1. SnFe2PbO6(110) slab in Pmn21, thickness t = 8.9 Å: HSE (remark: not the ground state; doubtful) computed band gap Eg 0.77 eV
2. MgAs3P in Pc: SCAN+rVV10 onset of the high-absorption region (α ≥ 10/μm) 1.957 eV, optical reflectivity at a wavelength of 589 nm 36.51 %, index of refraction n for 589 nm light 3.966, optical extinction coefficient at a wavelength of 589 nm 0.573, index of refraction n for 193 nm light 1.666, optical extinction coefficient at a wavelength of 193 nm 2.582
3. ScSr2O3F(100) slab in P4/nmm, thickness t = 4.0 Å: r²SCAN γ_surf 0.81 J/m^2
4. Ti3N in P6322, neutral interstitial argon, cell size N_atoms = 24: OFR2 (remark: doubtful: the average over energy may be far from the value at the Fermi level itself, and can even change the other way) electronic DOS in a window of about ±0.4 eV centered on the Fermi energy 0.684 states/eV per atom
5. Ag5Al in Cmmm, (010) surface, 18.1 Å film: SOGGA (remark: doubtful) electronic DOS in a window of about ±0.2 eV centered on the Fermi energy 0.307 states/eV per atom
6. Fe5C2(001) slab in C2/c, thickness t = 4.9 Å: r²SCAN electronic DOS in a window of about ±0.2 eV centered on the Fermi energy 0.486 states/eV per atom, degree of spin polarisation around EF -34.19 %, largest local spin magnetic moment μ_spin 2.869 Bohr magnetons
7. 4Hb-tantalum diselenide in P63/mmc, tantalum-site nickel (site 2 of 2), 1 of 12 replaced: HSE largest local spin magnetic moment μ_spin 1.244 Bohr magnetons
8. MgRbSbBr6 in P312, bromine-site chlorine, 16.7% Cl doping: HSE cell length a 7.092 Å, lattice constant c 7.654 Å, average nearest-neighbor distance at the 2-coordinate dopant site 2.596 Å, per-atom volume change ΔV/V0 -2.703 %
9. Cs2MnBr6 in Fm-3m, (111) surface, 12.2 Å film: HSE ionisation energy 6.79 eV
10. hafnium germanate in Cmmm, neutral germanium monovacancy, 24-atom simulation cell, with respect to the elemental phases: GGA-PBEsol E_form 10.97 eV
11. Sn3AlLa12 in P4/mmm: r²SCAN+SOC electronic DOS in a window of about ±0.4 eV centered on the Fermi energy 1.155 states/eV per atom
12. Nb3Ti7, film with its surfaces parallel to the (100) planes, approximately 13 Å thick, indexed in the ordered unit cell, with Zr on the outermost Ti sites: r²SCAN computed band gap Eg 0.00 eV
13. Al2Cu5 in R-3m: MACE-MPA-0 (machine-learned potential) volume 12.9 A^3/atom
14. ScAu2Al in Fm-3m, (110) surface, 11.5 Å film: r²SCAN+D3(BJ) electronic DOS in a window of about ±0.2 eV centered on the Fermi energy 0.469 states/eV per atom
15. In3SbS6 in P21/m, antimony-site silicon, 1 of 4 replaced: GGA-PBEsol (remark: doubtful: this method may have relaxed the cell to another structure than the given one) largest local spin magnetic moment μ_spin 0.209 Bohr magnetons
16. SnNi3Pt4(100) slab in I4/mmm, thickness t = 5.8 Å: AM05 (remark: doubtful) net magnetization 0.26 μ_B/atom
17. Co4CaP2 in P42/mnm, neutral phosphorus monovacancy, cell size N_atoms = 28: r²SCAN+rVV10 (remark: doubtful: the cells may be in different spin or electronic states, so their differences needn't come from the stated change) electronic DOS in a window of about ±0.4 eV centered on the Fermi energy 0.810 states/eV per atom, total spin moment per cell 18.53 Bohr magnetons
18. ZnAl4GeN6 in Cm: HSE cell length a 5.421 Å, unit-cell edge length b 9.390 Å, lattice constant c 5.056 Å
19. PdGeBi in C2/m, (100) surface, 4.4 Å film: r²SCAN electronic DOS in a window of about ±0.2 eV centered on the Fermi energy 0.474 states/eV per atom
20. Pd3HfSc2Ge3 in Amm2, neutral antisite scandium on the palladium sublattice (4-fold site), 36-atom simulation cell, with respect to the elemental phases: vdW-DF3-opt2 (remark: doubtful: it includes the strain energy of another functional's geometry) E_form 0.63 eV
21. ZnCo2Ge in P4/mmm: r²SCAN+SOC computed band gap Eg 0.00 eV
22. InZn3Ca2 in Cm: MACE-MPA-0 (machine-learned potential) (remark: without LO-TO splitting) top zone-centre optical mode 164 cm^-1
23. Al2ZnPtCa in I4mm: r²SCAN electronic DOS in a window of about ±0.2 eV centered on the Fermi energy 0.459 states/eV per atom
24. Ga3Al2N2P3 in Cm, neutral Ga vacancy (site 2 of 3), 30-atom cell, from the pure elements: HSE (remark: doubtful: it includes the strain energy of another functional's geometry) E_form 5.24 eV
25. CsCl-type uranium antimonide(110) slab, thickness t = 7.8 Å: r²SCAN WF 3.83 eV
26. calcium digermanide in P-3m1, calcium-site yttrium (7-fold site), 1 of 12 replaced: r²SCAN electronic DOS in a window of about ±0.4 eV centered on the Fermi energy 0.263 states/eV per atom
27. InAu8 in C2/m, neutral gold monovacancy (site 2 of 3), cell size N_atoms = 27: GAM electronic DOS in a window of about ±0.4 eV centered on the Fermi energy 0.280 states/eV per atom
28. potassium hexafluoroplatinate(V) in R-3, (11-20) surface, thickness t = 11.2 Å: DFT-LDA electronic DOS in a window of about ±0.2 eV centered on the Fermi energy 1.350 states/eV per atom
29. Bi2Pd5 in P-1: N12 electronic DOS in a window of about ±0.4 eV centered on the Fermi energy 0.495 states/eV per atom
30. InSO3H in P-1: LMBJ (remark: doubtful) harmonic mean of the directional hole effective masses 2.689 mₑ
31. ordered Mg0.5Cd0.5S in P-4m2, magnesium-site copper, 1 of 8 replaced: vdW-DF2 total spin moment per cell 1 Bohr magnetons, largest local spin magnetic moment μ_spin 0.339 Bohr magnetons
32. GaMnPtBa in Cm: GGA-PBEsol volume 23.7 A^3/atom